Compound & Case & Functional & Lowest optical phonon at the zone centre (negative if imaginary) [cm⁻¹] & Mean electronic relative permittivity & Long-wavelength refractive index (mean over directions) & Birefringence (extraordinary less ordinary index) \\
\hline
antifluorite Li$_{2}$Te & (001) biaxial strain, ε = -0.5% & PBEsol & 261.8 & 5.078 & 2.253 & 0.004 \\